Simulation summary

Br6 Mg1 Mn2 (C2/m); hybrid DFT (HSE06); sizes of the largest moments within atomic spheres (Mn) 4.57 μB
Pd3 Rh1 Sb2 (Ibam); DFT (r2SCAN); theoretical band gap 0.00 eV
Al15 Tb4 Zr1 (R-3m); DFT (r2SCAN); mean Bader charge (Tb) 1.06 e; mean Bader charge (Zr) 1.02 e; mean Bader charge (Al) -0.35 e
RbSi (rubidium silicide) (P-43n); r2SCAN + SOC; valence spin splitting 0.00 meV; conduction spin splitting 0.00 meV